{"compound": "Nb6IrAu", "space_group": "Pm-3", "method": "r2SCAN+SOC", "volume [Å³ per atom]": 17}
{"compound": "Re2VO8", "space_group": "P-3m1, no. 164", "method": "rev-vdW-DF2", "remark": "doubtful", "volume [Å³ per atom]": 15}
{"compound": "ordered Pd2PtAl0.5In0.5", "space_group": "I4/mmm, no. 139", "method": "SCAN+rVV10", "volume [Å³ per atom]": 15}
{"compound": "Ta6C5", "space_group": "C2/m, no. 12", "method": "r2SCAN", "volume [Å³ per atom]": 12}
{"compound": "Ni5Co3", "space_group": "Cmmm, no. 65", "method": "r2SCAN", "volume [Å³ per atom]": 11}
{"compound": "silver tetrabromomercurate(II) (Ag2HgBr4)", "space_group": "I-42m, no. 121", "method": "PBEsol", "volume [Å³ per atom]": 31}
{"compound": "Zn3Ca4", "space_group": "Fmmm, no. 69", "method": "r2SCAN", "volume [Å³ per atom]": 28}
{"compound": "PbCdAsSb", "space_group": "Cc, no. 9", "method": "PBEsol", "volume [Å³ per atom]": 33}
{"compound": "Au2CuAg3In8", "space_group": "P1", "method": "r2SCAN", "volume [Å³ per atom]": 22}
{"compound": "Zr6AlAs2", "space_group": "P-62m", "method": "HSE06", "volume [Å³ per atom]": 20}
{"compound": "HfGe6C7", "space_group": "Imm2, no. 44", "method": "PBEsol", "volume [Å³ per atom]": 12}
{"compound": "Al3Ga2InScN7", "space_group": "Cm, no. 8", "method": "PBEsol", "volume [Å³ per atom]": 12}